First-principles data

At the r2SCAN level, MoP in contact with AlGaN2 (000-1) shows an interface energy of 0.92 J/m².
At the r2SCAN level, FeB4 on Ge(110) shows an interface energy of 1.46 J/m².
At the r2SCAN level, VNi3 in contact with SiGe (110) shows an interface energy of 0.17 J/m².
According to r2SCAN, Yb3Ge5 in contact with AlGaN2 (10-10) has an interface energy of 1.20 J/m².
According to r2SCAN, Ti3SiC2 on c-BN(110) has an interface energy of 1.21 J/m².
According to r2SCAN, Ti2AlC in contact with SiGe (110) has an interface energy of -0.19 J/m².
According to r2SCAN, TiSe in contact with β-Ga2O3 (001) has an interface energy of -1.86 J/m².
At the r2SCAN level, Re on CdS(000-1) shows an interface energy of 1.00 J/m².
At the r2SCAN level, Pd2B in contact with 6H-SiC (0001) shows an interface energy of 1.27 J/m².
According to r2SCAN, NbH2 in contact with Ge (110) has an interface energy of 1.03 J/m².
At the r2SCAN level, Er in contact with 3C-SiC (100) shows an interface energy of 0.80 J/m².
At the r2SCAN level, TaPd2 in contact with BeTe (001) shows an interface energy of 1.04 J/m².
At the r2SCAN level, Ho in contact with ZnS (110) shows an interface energy of -4.70 J/m².
At the r2SCAN level, NbGe2 on GaSb(001) shows an interface energy of 1.30 J/m².
At the r2SCAN level, Nb3In on Ge(111) shows an interface energy of 0.21 J/m².
According to r2SCAN, PtSn2 in contact with N-terminated diamond (110) has an interface energy of 6.37 J/m².
According to r2SCAN, ReSi in contact with Si (111), with segregated N has an interface energy of 0.42 J/m².
According to r2SCAN, Nb3Ga2 in contact with InGaAs2 (001) has an interface energy of 0.35 J/m².
At the r2SCAN level, WIr3 on 3C-SiC(001) shows an interface energy of 1.65 J/m².
At the r2SCAN level, ZrSi2 on Si(001), with segregated Pt shows an interface energy of 0.57 J/m².
At the r2SCAN level, the Cu–Ir bimetal interface shows an interface energy of 0.65 J/m² and a work of separation of 3.437 J/m².
At the r2SCAN level, ZrH in contact with AlP (001) shows an interface energy of -0.38 J/m².
At the r2SCAN level, MoPt2Si3 on InGaAs2(001) shows an interface energy of 0.76 J/m².
According to r2SCAN, CoGa in contact with CdZnTe2 (001) has an interface energy of 0.77 J/m².